Calculated properties

- Ba2SrMnReO8 (R3m): DFT-LDA (remark: doubtful: it includes the strain energy of another functional's geometry) formation energy -2.46 eV/atom
- FeCo2Pd (P4mm): DFT (PBEsol) formation energy 0.03 eV/atom